First-principles data

Crystal  System  Theory  Remark  Result
α-cristobalite SiO₂(101) surface with 4.9 single silanol groups per nm²  band of the Si-O stretch of OH bonded to Ru and Si (mixed with the C-C stretch of CH2 bonded to two C; 2 modes per cell) at the reacting site after the step Ru(chd)(CO)3 → Ru(chd)(CO)2* + CO (chd = 1,3-cyclohexadiene), 1.6 nm² cell  r²SCAN+rVV10  the product may have lower forms  average length of the stretching bonds 1.649 Å; Cartesian force constant of the bonded pair projected onto the bond axis 22.9 eV/Å²; portion of the band attributable to the stated motion 41 %
bare Si(001)-2×1  band of the symmetric B-H stretch of BH2 bonded to C and Si (one mode per cell) at the reacting site after the step BH3(g) → BH2* + H* (at the two atoms of one dimer (bare Si and bare C)), 2.4 nm² cell  rev-vdW-DF2  the product may have lower forms  average length of the stretching bonds 1.206 Å
β-Si₃N₄(0001) functionalized with NH₂ at 6.0/nm² and NH at 6.0/nm²  band of the N-H stretch of hydrogen-bonded NH bonded to two Si (one mode per cell) at the reacting site after the step Ru(dmbd)(CO)3 → Ru(dmbd)(CO)2* + CO (dmbd = 2,3-dimethylbutadiene), 1.5 nm² cell  rev-vdW-DF2  the product may have lower forms  average length of the stretching bonds 1.022 Å